Computed values

Calculations on a loss peak (mostly the C-H stretch of CH bonded to two C and Ru) in the infrared difference spectrum (after less before, reacting groups only, field normal to the surface, 20 cm-1 line width) of the step O-Ru(C5H5)* + H2O + H2O → O-Ru(OH)* + CpH + H2O (earlier: RuCp2 binds at O-H and loses Cp as CpH) on α-cristobalite SiO2(101) surface with 4.9 single silanol groups per nm² (cell area 1.6 nm²) with r2SCAN+rVV10 (remark: such values missed their lab check in r2SCAN+rVV10; the product may have lower forms) yield a ν̃_harm of 3216 cm^-1.

Calculations on the reaction CoCp(CO)2 → Co(C5H5)(CO)* + CO (neutral ligand's displacement) on hydroxylated monoclinic HfO2(-111) with 2.3×10¹⁴ cm⁻² terminal and 2.3×10¹⁴ cm⁻² bridging OH groups (1.31 nm² surface cell) with transition-state theory on RPBE//r2SCAN+rVV10 (remark: not checked against measurements; a spin crossing wasn't calculated; its electronic state is in doubt; the barrier may be largely the molecule's release from another site) yield a log rate (base 10, s⁻¹ per free site) with the gas at 1 Torr as the initial state, at 100 °C of -24.8, a log rate (base 10, s⁻¹ per free site) with the gas at 1 Torr as the initial state, at 200 °C of -19.4, a log rate (base 10, s⁻¹ per free site) with the gas at 1 Torr as the initial state, at 300 °C of -15.9 and a log rate (base 10, s⁻¹ per free site) with the gas at 1 Torr as the initial state, at 400 °C of -13.4.